| crystal | symmetry | case | method | largest atomic shift in the host crystal [Å] |
|---|---|---|---|---|
| RbC | #62 | neutral hydrogen interstitial, periodic cell with 32 atoms | HSE06 | 0.144 |
| YAlO2S | P4mm | neutral S vacancy, 40-atom cell | HSE06 | 0.253 |